Computed values

m-zirconium dioxide, complex of Ti incorporated on the Zr sublattice and Ga incorporated on the Zr sublattice, charge 0, spin 1/2, about C1 symmetry, nucleus: O with 1 Ti at 1.96 Å and 1 Zr at 2.15 Å, with the most spin / HSE06 (remark: a lower, rearranged state exists) / net p spin on the atom (in its PAW sphere): 0.675 electrons
baddeleyite-type hafnia, complex of W incorporated on the Hf sublattice and Ba incorporated on the Hf sublattice, charge +1, spin 1/2, about C1 symmetry, nucleus: O with 1 O at 2.03 Å and 4 Hf at 2.15 to 2.79 Å, with the most spin / HSE06 (remark: a lower, rearranged state exists) / net p spin on the atom (in its PAW sphere): 0.473 electrons